Relaxed structures from a DFT study of an ordered monolayer of the alcohol C4H10O (R-OH → RO* + ½ H2, R = butyl) on bare Rh(111)

They can include metastable forms, forms that only their symmetry keeps from distorting, and reference structures, such as a clean host or a free molecule. Many lattices were held, and may come from another functional. Learned potentials proposed many of the starting structures, and made any amorphous part.

A slab (4 C, 9 H, 1 O and 12 Rh atoms), relaxed in rev-vdW-DF2 with the first 6 atoms held:
26
Lattice="0 4.6394 0 -4.0178 -2.3197 0 0 0 30" pbc="T T F"
Rh -1.339 -0.773 1
Rh -2.679 1.546 1
Rh 0 1.546 1
Rh -2.679 -1.547 3.187
Rh -1.339 0.773 3.187
Rh 0 3.093 3.187
Rh -1.348 2.324 5.325
Rh -2.68 0.019 5.387
Rh -0.018 -0.009 5.388
Rh -0.007 1.55 7.479
Rh -2.658 1.563 7.589
Rh -1.342 3.836 7.587
O -1.94 2.671 9.246
H -3.69 -0.915 9.787
C -2.808 -1.428 10.25
H -3.98 1.454 10.685
H -2.234 -0.651 10.79
C -3.269 2.123 11.206
H -2.39 1.508 11.464
H -0.757 0.975 12.215
C -3.881 -1.934 12.479
H -3.174 -1.214 12.927
H -0.917 3.215 13.097
C -0.233 3.968 13.518
H -3.355 1.114 13.877
H -0.727 -0.218 14.393

A slab (4 C, 9 H, 1 O and 12 Rh atoms), relaxed in rev-vdW-DF2 with the first 6 atoms held:
26
Lattice="0 4.6394 0 -4.0178 -2.3197 0 0 0 30" pbc="T T F"
Rh -1.339 -0.773 1
Rh -2.679 1.546 1
Rh 0 1.546 1
Rh -2.679 -1.547 3.187
Rh -1.339 0.773 3.187
Rh 0 3.093 3.187
Rh -4.008 -2.314 5.353
Rh -2.683 -0.009 5.364
Rh -1.323 2.314 5.374
Rh -2.694 1.529 7.491
Rh -1.345 3.846 7.534
Rh -0.032 1.516 7.631
H -1.145 -0.542 9.479
O -0.045 1.265 9.598
H -2.062 0.921 10.011
C -1.051 0.449 10.094
C -0.758 0.006 11.526
H -3.806 1.799 11.539
H -1.934 2.853 11.474
H -2.818 -0.363 12.005
C -1.849 -0.882 12.099
H -0.644 0.914 12.146
C -1.6 3.377 13.557
H -0.641 2.843 13.676
H -2.398 2.723 13.945
H -1.56 -0.366 14.199

A slab (4 C, 9 H, 1 O and 12 Rh atoms), relaxed in rev-vdW-DF2 with the first 6 atoms held:
26
Lattice="0 4.6394 0 -4.0178 -2.3197 0 0 0 30" pbc="T T F"
Rh -1.339 -0.773 1
Rh -2.679 1.546 1
Rh 0 1.546 1
Rh -2.679 -1.547 3.187
Rh -1.339 0.773 3.187
Rh 0 3.093 3.187
Rh -1.333 2.308 5.331
Rh -2.691 -0.02 5.382
Rh -3.995 2.301 5.382
Rh -1.335 3.854 7.481
Rh -2.657 1.555 7.581
Rh -0.016 1.555 7.583
O -1.336 1.328 9.224
H -2.229 2.864 10.323
H -0.443 2.886 10.295
C -1.328 2.221 10.36
H -0.406 0.75 11.634
C -1.298 1.405 11.644
H -2.18 0.736 11.664
H -0.405 2.971 12.84
C -1.284 2.3 12.885
H -2.168 2.965 12.862
C -1.266 1.515 14.196
H -2.153 0.864 14.282
H -0.375 0.868 14.263
H -1.259 2.189 15.067

A slab (8 C, 18 H, 2 O and 28 Rh atoms), relaxed in rev-vdW-DF2 with the first 14 atoms held:
56
Lattice="-6.6964 -6.9591 0 4.0178 -2.3197 0 0 0 30" pbc="T T F"
Rh -2.678 -7.732 1
Rh -4.018 -5.413 1
Rh -1.339 -5.413 1
Rh -2.679 -3.093 1
Rh 0 -3.093 1
Rh 2.679 -3.093 1
Rh 1.339 -0.773 1
Rh -5.357 -6.186 3.187
Rh -2.678 -6.186 3.187
Rh 0 -6.186 3.187
Rh -1.339 -3.866 3.187
Rh 1.339 -3.866 3.187
Rh 0 -1.546 3.187
Rh 2.679 -1.546 3.187
Rh -4.029 -6.963 5.335
Rh -2.689 -4.648 5.341
Rh -0.004 -4.648 5.327
Rh -1.336 -2.313 5.339
Rh -6.683 -6.959 5.392
Rh -1.366 -6.951 5.42
Rh 1.32 -2.323 5.402
Rh -4.036 -5.389 7.505
Rh -2.679 -3.088 7.458
Rh 2.696 -3.13 7.505
Rh -5.333 -7.738 7.598
Rh -2.7 -7.692 7.596
Rh -1.326 -5.398 7.597
Rh -0.004 -3.131 7.601
O -4.005 -7.639 9.253
O -0.68 -4.305 9.269
H -2.245 -2.966 9.725
H 2.848 -2.725 9.729
H -3.228 -5.165 10.105
C -1.606 -3.75 10.211
C 2.794 -1.716 10.231
H 0.697 -1.883 10.644
H -2.937 -8.536 10.755
C -2.504 -4.791 10.859
H -0.996 -3.23 10.976
H -1.902 -5.662 11.172
C 1.631 -1.696 11.207
H -5.144 -7.646 11.646
H 0.268 -5.581 11.733
H -5.031 -5.43 11.879
H 1.829 -3.744 11.857
C -3.252 -4.195 12.055
C 1.825 -2.738 12.311
C -4.286 -5.151 12.643
H -2.525 -3.904 12.837
H 2.826 -2.602 12.762
H -3.81 -6.08 13
H -0.246 -2.833 13.005
C 0.766 -2.673 13.41
H -0.805 -7.018 13.492
H 0.772 -1.69 13.909
H 0.942 -3.442 14.18

A slab (8 C, 18 H, 2 O and 28 Rh atoms), relaxed in rev-vdW-DF2 with the first 14 atoms held:
56
Lattice="-6.6964 -6.9591 0 4.0178 -2.3197 0 0 0 30" pbc="T T F"
Rh -2.678 -7.732 1
Rh -4.018 -5.413 1
Rh -1.339 -5.413 1
Rh -2.679 -3.093 1
Rh 0 -3.093 1
Rh 2.679 -3.093 1
Rh 1.339 -0.773 1
Rh -5.357 -6.186 3.187
Rh -2.678 -6.186 3.187
Rh 0 -6.186 3.187
Rh -1.339 -3.866 3.187
Rh 1.339 -3.866 3.187
Rh 0 -1.546 3.187
Rh 2.679 -1.546 3.187
Rh -2.683 -4.632 5.324
Rh -0.003 -4.632 5.346
Rh 1.335 -2.314 5.336
Rh -1.365 -6.971 5.384
Rh -4.022 -6.94 5.378
Rh -1.361 -2.302 5.42
Rh 0.01 -0.013 5.377
Rh -5.359 -7.725 7.544
Rh -1.347 -5.4 7.469
Rh -0.013 -3.091 7.518
Rh -2.658 -7.716 7.557
Rh -4.007 -5.365 7.587
Rh -2.662 -3.101 7.596
Rh 2.66 -3.129 7.572
O 2.638 -1.583 9.03
O -3.285 -4.279 9.241
H -0.687 -5.166 9.857
C -0.035 -5.968 10.278
C 2.414 -1.677 10.445
H -5.144 -6.681 10.502
H 1.481 -2.257 10.592
H -0.696 -6.729 10.732
H -2.327 -2.478 10.756
H 3.254 -2.254 10.88
H -3.436 -6.722 10.968
C -4.397 -7.261 11.079
C 0.936 -5.398 11.302
H -2.538 -3.919 11.77
H -0.173 -3.645 11.906
C 0.269 -4.542 12.378
C -4.811 -7.347 12.551
H 0.915 -0.916 12.624
H -1.644 -7.662 12.709
H -0.575 -5.097 12.83
H 2.111 -3.581 13.046
H -4.086 -7.97 13.105
C -4.92 -5.978 13.222
H -3.954 -5.446 13.198
C 1.251 -4.125 13.473
H -2.369 -2.687 14.003
H 0.776 -3.469 14.219
H -5.228 -6.069 14.275

A slab (8 C, 18 H, 2 O and 28 Rh atoms), relaxed in rev-vdW-DF2 with the first 14 atoms held:
56
Lattice="-6.6964 -6.9591 0 4.0178 -2.3197 0 0 0 30" pbc="T T F"
Rh -2.678 -7.732 1
Rh -4.018 -5.413 1
Rh -1.339 -5.413 1
Rh -2.679 -3.093 1
Rh 0 -3.093 1
Rh 2.679 -3.093 1
Rh 1.339 -0.773 1
Rh -5.357 -6.186 3.187
Rh -2.678 -6.186 3.187
Rh 0 -6.186 3.187
Rh -1.339 -3.866 3.187
Rh 1.339 -3.866 3.187
Rh 0 -1.546 3.187
Rh 2.679 -1.546 3.187
Rh -0.004 -4.634 5.344
Rh 1.345 -2.315 5.332
Rh -6.674 -6.968 5.381
Rh -4.008 -6.954 5.368
Rh -1.339 -6.971 5.365
Rh -2.682 -4.645 5.377
Rh -1.34 -2.296 5.376
Rh -2.649 -7.725 7.503
Rh -1.342 -5.395 7.538
Rh -2.674 -3.072 7.513
Rh -0.036 -3.092 7.504
Rh -4.015 -5.37 7.629
Rh 2.645 -3.093 7.579
Rh 1.339 -0.792 7.555
O 2.263 -1.785 9.172
H -1.21 -5.688 9.465
O -4.301 -5.272 9.596
H 0.563 -2.717 9.967
C -0.479 -6.326 10.121
H 0.465 -5.726 10.132
C 1.487 -2.195 10.314
H -6.164 -7.247 10.571
H 2.094 -2.93 10.876
C 1.134 -0.995 11.174
H -4.632 -7.415 11.432
H -2.133 -6.834 11.393
C -1.135 -6.372 11.497
H -1.869 -4.341 11.473
H -0.531 -7.036 12.143
C -1.248 -4.983 12.125
H -0.247 -4.515 12.156
H -0.57 -1.895 12.166
C 0.381 -1.403 12.444
H -3.156 -8.714 12.845
H 0.967 -2.164 12.993
C 0.103 -0.215 13.365
H -2.831 -5.501 13.538
C -1.836 -5.026 13.535
H -5.652 -6.711 13.704
H -1.946 -4.015 13.959
H -1.191 -5.607 14.214
H -0.463 -0.519 14.259

A slab (4 C, 9 H, 1 O and 16 Rh atoms), relaxed in rev-vdW-DF2 with the first 8 atoms held:
30
Lattice="2.6785 4.6394 0 -5.3571 0 0 0 0 30" pbc="T T F"
Rh -2.679 1.546 1
Rh 0 1.546 1
Rh -1.339 3.866 1
Rh 1.339 3.866 1
Rh -4.018 0.773 3.187
Rh -1.339 0.773 3.187
Rh -2.679 3.093 3.187
Rh 0 3.093 3.187
Rh 1.338 2.318 5.348
Rh -1.34 2.294 5.428
Rh -2.678 4.633 5.351
Rh 0.002 4.636 5.351
Rh -1.33 3.837 7.504
Rh 1.344 3.903 7.504
Rh -2.699 1.567 7.612
Rh 0.019 1.558 7.601
O -4.049 1.561 9.274
H -1.033 4.146 9.635
H 1.913 4.633 10.021
C -4.035 0.449 10.174
C -0.024 0.193 10.826
H -3.248 0.646 10.929
H -2.276 2.758 11.215
H -0.362 1.1 11.358
H 0.615 3.118 11.599
C -2.643 3.637 11.778
C 1.352 3.322 12.392
H -1.904 3.832 12.577
H 0.98 4.171 12.992
H 1.395 2.441 13.052

A slab (4 C, 9 H, 1 O and 16 Rh atoms), relaxed in rev-vdW-DF2 with the first 8 atoms held:
30
Lattice="-2.6785 -4.6394 0 4.0178 -2.3197 0 0 0 30" pbc="T T F"
Rh 1.339 -5.413 1
Rh 0 -3.093 1
Rh 2.679 -3.093 1
Rh 1.339 -0.773 1
Rh -1.339 -3.866 3.187
Rh 1.339 -3.866 3.187
Rh 0 -1.547 3.187
Rh 2.679 -1.547 3.187
Rh 0 -4.636 5.344
Rh 1.336 -2.324 5.345
Rh 0 0 5.341
Rh 2.66 -4.628 5.426
Rh 0.006 -3.102 7.516
Rh 1.34 -0.782 7.466
Rh 1.347 -5.423 7.602
Rh 2.698 -3.097 7.613
O 0.716 -6.569 9.254
H 1.458 -1.33 9.833
H 0.175 -3.964 9.988
C -0.189 -6.062 10.251
C 0.256 -4.717 10.803
H 1.324 -4.762 11.081
H 2.448 -2.188 11.052
H -0.375 -2.141 11.627
H -1.664 -4.339 11.707
C -0.599 -4.278 11.993
C -0.265 -2.861 12.457
H -0.464 -4.989 12.83
H 0.776 -2.795 12.814
H -0.922 -2.536 13.28

A slab (4 C, 9 H, 1 O and 16 Rh atoms), relaxed in rev-vdW-DF2 with the first 8 atoms held:
30
Lattice="2.6785 4.6394 0 -5.3571 0 0 0 0 30" pbc="T T F"
Rh -2.679 1.546 1
Rh 0 1.546 1
Rh -1.339 3.866 1
Rh 1.339 3.866 1
Rh -4.018 0.773 3.187
Rh -1.339 0.773 3.187
Rh -2.679 3.093 3.187
Rh 0 3.093 3.187
Rh 1.338 2.322 5.345
Rh 0.001 4.637 5.345
Rh 2.675 4.638 5.347
Rh -1.339 2.321 5.464
Rh 1.337 3.862 7.517
Rh -2.663 1.55 7.568
Rh -0.026 1.559 7.579
Rh -1.345 3.838 7.579
O -4.016 0.785 9.019
C -3.908 0.867 10.448
H 0.713 4.609 10.361
H -3.621 1.906 10.693
H -0.582 3.487 10.821
H -4.912 0.672 10.873
C -0.205 4.516 10.977
H 2.036 3.711 12.436
C -2.556 0.122 12.452
H -2.131 1.137 12.562
H -3.487 0.114 13.049
H 0.668 2.715 12.983
C 1.098 3.73 13.018
H 1.358 3.949 14.065
